Calculations on the reaction GeH3SiH3(g) + H* → SiH3* + GeH4(g) (exchange with a surface group; the molecule's Si atom gives one of its own H atoms to the leaving group, and takes the surface's) at a surface Ge atom on hydrogen-covered germanium (001) 2×1 surface (2.56 nm² supercell) with transition-state theory on HSE06-D3(BJ)//r2SCAN+rVV10 (remark: not checked against measurements; a higher saddle may lie on the way; a lower path may exist) yield a log10 of the number of barrier crossings per second per free site from the gas at 1 Torr, 300 °C of -12.9, a log10 of the number of barrier crossings per second per free site from the gas at 1 Torr, 400 °C of -10.5, a log10 of the number of barrier crossings per second per free site from the gas at 1 Torr, 500 °C of -8.7, a log₁₀ of the first-order rate constant for reaction from the adsorbed state, in s⁻¹, at 300 °C of -6.3, a log₁₀ of the first-order rate constant for reaction from the adsorbed state, in s⁻¹, at 400 °C of -3.3 and a log₁₀ of the first-order rate constant for reaction from the adsorbed state, in s⁻¹, at 500 °C of -1.1.